DFT results

At the r²SCAN level, the 11 O atoms (those within 4 Å of the defect) at interstitial H (charge -1; as H on metal; nearest metals Ga at 1.5 Å, Ga at 2.5 Å, Ga at 2.6 Å, Zn at 3.2 Å and Ga at 3.4 Å) in InGaZnO<sub>4</sub> (amorphous, low density, 5.53 g/cm³) (remark: not checked against measurements; a learned potential made the glass; usually not the lowest form at this charge; includes a lasting rearrangement of the glass; without the cell's charged background, about 0.2 eV higher per unit of positive charge) shows a mean initial-state O 1s binding-energy shift (relative to the same atoms without the defect) of -0.18 eV.